Computed values

1. orthorhombic AlGaRu (No. 43), gap: HSE06, wavelength: 430, period: 100, width: 30, height: 150: Meep, on r2SCAN with the gap of HSE06 WGP extinction ratio at 430 nm 31.3 dB, wire grid polarizer transmission (430 nm) 71 %